Simulation summary

DFT (LDA) gives orthorhombic Y4Se3SCl4 in Fmm2, orthorhombic a volume of 26.4 A^3/atom.

r²SCAN+rVV10 predicts that CaCoSn in P4/nmm has a volume of 22.8 A^3/atom.